Crystal & Symmetry & System & Functional & Remark & net spin moment [μB/atom] \\
\hline
Fe2Ir3Zn & P4/mmm & (101) surface, 5.2 Å film & PBEsol+SOC & - & 0.98 \\
Ni₅Pd (10-10) surface & P-3m1 & t_film = 6.6 Å & r2SCAN meta-GGA & - & 0.70 \\
Rb2CoF6 & Fm-3m & - & r2SCAN meta-GGA & - & 0.56 \\
Ni5Ge & Cmme & (110) surface, 8.1 Å film & r2SCAN meta-GGA & - & 0.41 \\
NiPd₂VGe₂ (001) surface & P-4m2 & t_film = 6.6 Å & DFT (PBEsol) & - & 0.34 \\
PtPu₂ & Pnma & - & DFT-LDA & - & 3.80 \\
CoCu₂Sr₂O₂S₂ (100) surface & I4/mmm & t_film = 7.6 Å & DFT-LDA & - & 0.26 \\
NiFe₂As & I4/mmm & - & HSE06 hybrid DFT & - & 1.54 \\
NiPtFe₄ (110) surface & Pmmm & t_film = 8.3 Å & DFT-LDA & - & 2.00 \\
Tl₂VF₄ & I4/mmm & - & HSE06 hybrid DFT & - & 0.43 \\
NiPdCo₂ (11-20) surface & P-6m2 & t_film = 3.8 Å & HSE06 hybrid DFT & doubtful: the cells may be in different spin or electronic states, so their differences needn't come from the stated change & 1.36 \\
Ni8Al & I4/mmm & (001) surface, 7.0 Å film & HSE06 hybrid DFT & doubtful: the cells may be in different spin or electronic states, so their differences needn't come from the stated change & 0.65 \\
Mn₂CaNP (100) surface & Cmcm & t_film = 7.1 Å & HSE06 hybrid DFT & - & 1.60 \\
Ca2MnBr6 & C2/m & sheet, 2 layers & rVV10 & - & 0.56 \\
CoRhRu (110) surface & I4mm & t_film = 9.3 Å & HISS & doubtful: the cells may be in different spin or electronic states, so their differences needn't come from the stated change & 1.85 \\
RuCeSiH & P4/nmm & - & DFT (PBEsol) & - & 0.11 \\
Fe2Ir2Rh2Pt3 & Cm & - & DFT (PBEsol) & not the ground state & 0.68 \\
Pt₄NiCo₃ & P1 & - & HISS & - & 1.12 \\
MnGe₂ (100) surface & I4/mcm & t_film = 11.7 Å & DFT (PBEsol) & - & 0.48 \\
Al₅Co₆Nb & Cmmm & - & vdW-DF2 & - & 0.19 \\
Ba2YOsO6 & Fm-3m & (110) surface, 5.9 Å film & DFT (PBEsol) & not the ground state & 0.25 \\
RbNiBr3 & P63/mmc & - & DFT (PBEsol) & not the ground state & 0.40 \\
monoclinic wolframite-type CuWO4 & P2/c & (010) surface, 16.6 Å film & HSEsol & not the ground state & 0.17 \\
Ni₂Re₅MnY₄Si₈ & I-42m & - & r2SCAN meta-GGA & - & 0.16 \\